DFT results

Within DFT (r2SCAN), cubic MoFe$_{2}$ (space group Fd-3m, cubic) is found to have a Mo 4d orbital occupancy per atom of 5.4, a DOS-weighted average of E − E$_{F}$ over occupied Mo 4d states of -2.36 eV, a Fe 3d orbital occupancy per atom of 6.7 and a DOS-weighted average of E − E$_{F}$ over occupied Fe 3d states of -2.77 eV.
Within DFT (r2SCAN), monoclinic Ba$_{3}$SrAg (space group P2$_{1}$/m, monoclinic) is found to have a Ba 5p orbital occupancy per atom of 6.0, a DOS-weighted average of E − E$_{F}$ over occupied Ba 5p states of -14.70 eV, an Ag 4d orbital occupancy per atom of 9.9 and a DOS-weighted average of E − E$_{F}$ over occupied Ag 4d states of -5.03 eV.
Ba3Th2PuN6 (space group C2/m) was studied in DFT (r2SCAN), where its Ba 5p orbital occupancy per atom equals 5.9, its DOS-weighted average of E − E$_{F}$ over occupied Ba 5p states equals -13.11 eV, its Th 6d orbital occupancy per atom equals 1.8, its DOS-weighted average of E − E$_{F}$ over occupied Th 6d states equals -2.27 eV, its Th 5f orbital occupancy per atom equals 0.6 and its DOS-weighted average of E − E$_{F}$ over occupied Th 5f states equals -1.54 eV.
Within DFT (r2SCAN), tetragonal Y$_{4}$RuIn$_{3}$ (space group P4/mmm, tetragonal) is found to have an In 5p orbital occupancy per atom of 2.2 and a DOS-weighted average of E − E$_{F}$ over occupied In 5p states of -2.14 eV.
monoclinic Cs$_{3}$Ce$_{2}$YSe$_{6}$ (space group C2/m, monoclinic) was studied in r2SCAN+rVV10, where its Se 4p orbital occupancy per atom equals 4.9 and its barycentre of the filled part of the Se 4p band referenced to the valence band edge E$_{v}$ equals -2.64 eV.
trigonal CsRbIrF$_{6}$ (space group P312, trigonal) was studied in DFT (r2SCAN), where its Cs 5p orbital occupancy per atom equals 6.0, its barycentre of the filled part of the Cs 5p band referenced to the valence band edge E$_{v}$ equals -7.25 eV, its Rb 4p orbital occupancy per atom equals 6.0, its barycentre of the filled part of the Rb 4p band referenced to the valence band edge E$_{v}$ equals -9.66 eV, its Ir 5d orbital occupancy per atom equals 6.4 and its barycentre of the filled part of the Ir 5d band referenced to the valence band edge E$_{v}$ equals -3.22 eV.
Within r2SCAN+U, rhombohedral Cs$_{4}$CaNi$_{3}$F$_{12}$ (space group R-3m, rhombohedral) is found to have a Cs 5p orbital occupancy per atom of 6.0, a barycentre of the filled part of the Cs 5p band referenced to the valence band edge E$_{v}$ of -5.42 eV, a Ni 3d orbital occupancy per atom of 8.2, a barycentre of the filled part of the Ni 3d band referenced to the valence band edge E$_{v}$ of -1.60 eV, a F 2p orbital occupancy per atom of 5.8 and a barycentre of the filled part of the F 2p band referenced to the valence band edge E$_{v}$ of -2.36 eV.
Within DFT (r2SCAN), Mg6PdBi2 (space group P-62m) is found to have a Pd 4d orbital occupancy per atom of 9.7, a DOS-weighted average of E − E$_{F}$ over occupied Pd 4d states of -3.28 eV, a Bi 6s orbital occupancy per atom of 1.9, a DOS-weighted average of E − E$_{F}$ over occupied Bi 6s states of -11.13 eV, a Bi 6p orbital occupancy per atom of 4.7 and a DOS-weighted average of E − E$_{F}$ over occupied Bi 6p states of -2.65 eV.